First-principles data

r²SCAN predicts that MgCo3Si7 [R-3c] has a computed band gap of 0.00 eV.

HSE predicts that monoclinic K<sub>2</sub>Ni<sub>3</sub>F<sub>8</sub> [C2/m] has a computed band gap of 6.01 eV.

r²SCAN predicts that tetragonal HfPt<sub>5</sub>Al [P4/mmm] has a computed band gap of 0.00 eV.

r2SCAN+rVV10 gives monoclinic LiEuGdSe<sub>3</sub> [C2/m] a computed band gap of 0.00 eV.